Crystal	Space group	System	Theory	Bulk modulus B [GPa]
LiMgPtBi	F-43m	with the lattice vectors of LiMgPtSb	HSE06	116
YHfTaO6	P-31c	-	SevenNet-l3i5 (machine-learned potential)	147
CrFe2Cu	I4/mmm	-	MACE-MPA-0 (machine-learned potential)	125
BaAuSn	Pnma	-	PBEsol	51
Mg2CrTaN4	P2/m	-	PBEsol	213
TiNi6Pb	P4/mmm	with the lattice vectors of TiNi6Ge	HSE06	286
GaAlPSb	P3m1	-	r2SCAN	65
TaIr3Al2	P4/mmm	-	PET-OMAD-S (machine-learned potential)	245
In4AlP3Sb2	Imm2	-	r2SCAN	60
Cs4Pd2Te3Se	Cmc21	Cm order with 50% unlike pairs	PBEsol	24
Cu2GaVS4	I-4	-	MACE-MPA-0 (machine-learned potential)	70
Ag8Ge	I4/mmm	-	PBEsol	114